Calculated properties

We ran BLYP on a copper atom occupying an iron lattice site in intermetallic FePt2Ni [P4/mmm, #123] (site fraction 1/8) (remark: doubtful: it includes the strain energy of another functional's geometry) and found that its energy of substitution is 0.25 eV.